PBE+U gives tetragonal ordered Cs0.5Rb0.5CuHfN2 [I-42m, no. 121] a hole mass (harmonic mean over directions) of 1.334 m_e and an energy of mixing from RbCuHfN2 and CsCuHfN2 in the P-4m2 structure of 1.775 meV/atom.

GGA-PBEsol predicts that orthorhombic magnesium tantalate [Amm2, no. 38] (remark: doubtful) has a hole mass (harmonic mean over directions) of 3.306 m_e.